When Li₂PaI₆ (P-31c, no. 163) is calculated with r2SCAN+rVV10 (remark: the magnetic order is undecided), the largest atomic moment is 1.04 μB, the magnetisation is 0.00 T and the lead of parallel spins over the best other order is 0.0 meV per magnetic atom.
When GeSi3 (P-3m1) is calculated with r2SCAN meta-GGA, the energy of formation is 0.02 eV per atom.
We ran r2SCAN meta-GGA on Hf₃Ta₃N₈ (P-6, no. 174) and found that its net moment is 0.00 μB per atom.
We ran r2SCAN meta-GGA on cubic perovskite rubidium tantalate and found that its density is 7.96 g/cm³ and its cohesive energy is 6.28 eV/atom.
We ran r2SCAN meta-GGA on Y₅Pt₃ (P6₃/mcm, no. 193) and found that its volume is 23.9 Å³ per atom.
We ran r2SCAN meta-GGA on Zr2MnAl3 (R-3m) (remark: the magnetic order is undecided) and found that its net moment is 0.00 μB per atom.
We ran r2SCAN+rVV10 on BaHfN2 (P4/nmm) and found that its density is 8.04 g/cm³, its energy above competing phases is -111 meV/atom and its cohesive energy is 6.28 eV/atom.
When the (001) surface of Na₃Sc₇Zr₃S₁₅ (Cm, no. 8) is calculated with r2SCAN meta-GGA, the surface energy is 0.35 J/m².
When BPH (P-3m1, no. 164) is calculated with r2SCAN meta-GGA, the density is 1.99 g/cm³, the energy above competing phases is 18 meV/atom and the cohesive energy is 4.29 eV/atom.
We ran r2SCAN meta-GGA on the (0001) surface of Pd₂Sn₃ (P6₃/mmc, no. 194) and found that its surface energy is 0.87 J/m².
We ran r2SCAN meta-GGA on Sr₁₆AuHf₁₅O₄₈ (P-1, no. 2) (remark: the magnetic order is undecided) and found that its net moment is 0.01 μB per atom.
We ran r2SCAN meta-GGA on Tb2CdTe4 (Fd-3m) and found that its energy of formation is -1.35 eV per atom.